Simulation summary

the nitrogen-on-oxygen substitutional defect in InGaZnO₄ (amorphous, low density, 5.53 g/cm³) (mean of the values at the individual sites) was studied in DFT-HSE06 (remark: a learned potential made the glass; not checked against measurements, and a related check on crystals missed; the sites that gave a value needn't be typical), where its reaction energy E_r for occupying the vacant O site from ½N₂ (charge state going from 0 to -1, electron chemical potential at the CBM, negative if downhill) equals 0.54 eV and its reaction energy E_r for occupying the vacant O site from ½N₂ (charge state going from +2 to -1, electron chemical potential at the CBM, negative if downhill) equals 0.16 eV.